Simulation summary

formula & symmetry & functional & enthalpy of formation [eV/atom] \\
\hline
CuAgC & P63/mmc, No. 194 & r²SCAN & 0.30 \\